* free-standing HfO2 slab (parent phase: polar orthorhombic Pca21, orientation: (001), cation layers: 6), polar axis c, with 2 H2O taken up on each face and 1 × (H⁺ taken off on the positive face and H⁺ added on the negative face) per 26 Å² cell: r²SCAN+rVV10 (remark: not checked against measurements) mean bond length of O bound to 3 cations (at the polarization's negative face) 2.09 Å, mean Bader charge of O bound to 3 cations (at the polarization's negative face) -1.31 e, mean bond length of O bound to 4 cations (at the polarization's negative face) 2.18 Å, mean Bader charge of O bound to 4 cations (at the polarization's negative face) -1.34 e, mean bond length of OH bound to 1 cation (at the polarization's negative face) 2.14 Å, mean Bader charge of OH bound to 1 cation (at the polarization's negative face) -0.69 e
* tantalum mononitride (TaN) in P-6m2, #187, freestanding 0.72 nm (0001) film, 5 atomic layers, both faces Ta-terminated: RPBE on rescaled r²SCAN geometries (remark: functionals differ widely on its moments) density of states at the Fermi level 0.618 states/(eV atom)
* the reaction CH3N(CH2)CH2CN(CH3)CH3* → CH3N(CH)CH2CN(CH3)CH3* + H* on Co(0001): rev-vdW-DF2 (remark: this method missed its lab check) activation barrier from the adsorbed reactant 0.32 eV
* reaction (CH3)2NNH2* → N(CH3)2* + NH2* on Ru(0001) precovered with 1.9 (EtCp) per nm², 1.59 nm² cell: rev-vdW-DF2 (remark: this method missed its lab check on clean surfaces' barriers) activation barrier from the adsorbed reactant 0.24 eV
* C15 YAl2: r2SCAN (remark: not checked against measurements) share of the Fermi surface area (open sheets) 52 %, share of the Fermi surface area (closed electron pockets) 36 %, share of the Fermi surface area (closed hole pockets) 11 %
* 4H-silicon carbide, Te substituting for C, 4H polytype, quasi-cubic (k) C site, charge +2, no free-carrier scattering, averaged over directions: r²SCAN + T-matrix and Boltzmann transport (remark: this method missed its lab check on dopants that give free carriers; the defect's scattering is probably a little low; rough, as it's largely extrapolated to long waves) lattice thermal conductivity at 300 K (1e21 defects/cm³) 44.7 W/(m K)
* germanium (Ge), diffusion of interstitial Zn, path: the lowest for long-range travel, charge +2: PBEsol migration barrier 0.21 eV
* CH3CH2CH2CH3/Ir(111) adsorption system: rev-vdW-DF2 (remark: this method missed its lab check) adsorption energy (negative if bound) -0.53 eV, formation energy (against CH4(g) and H2(g)) 1.42 eV
* In-Zn-O in the amorphous phase (In:Zn at. ratio 1:5), In atom (bonded to 5 O; 2.94 Å from the defect) at an O vacancy holding two H (charge +2; as one H on metal and a hydroxyl; the missing O was bonded to 1 In and 3 Zn; nearest metals Zn at 1.9 Å, Zn at 2.2 Å, In at 2.3 Å, Zn at 2.8 Å and Zn at 3.1 Å): LAK on r²SCAN geometries (remark: such values missed their lab check, which had only other elements; a learned potential made the glass) quadrupole coupling C_Q of ¹¹⁵In 129 MHz
* Sb⁻ + OH channel in DEA to Sb(OH) in the gas phase: ωB97M-V//ωB97X-D3(BJ) (remark: not checked against measurements) thermochemical threshold energy at 0 K 1.99 eV
* a-InGaZnO4 cooled at a rate of 3 × 10¹² K/s, O atom (bonded to 1 In and 4 Zn at 1.96 to 2.40 Å), defect-free, quenched sample 5: r2SCAN (remark: such values missed their lab check; a learned potential made the glass) quadrupole coupling C_Q of ¹⁷O -2.10 MHz, field-gradient asymmetry η 0.78
* MoOCl4 + SiI3 → MoOCl3 + SiClI3 reaction with all species adsorbed on the Si-terminated (112) surface of the tetragonal phase of MoSi2: harmonic transition-state theory on r²SCAN+rVV10//rev-vdW-DF2 (remark: the same calculation in rev-vdW-DF2 missed its lab check on barriers; the surface itself rearranges; a much lower path may exist) log10 of the forward rate constant in s⁻¹ (200 °C, per site at unit coverages) -7.1, log10 of the forward rate constant in s⁻¹ (300 °C, per site at unit coverages) -3.7, log10 of the forward rate constant in s⁻¹ (400 °C, per site at unit coverages) -1.3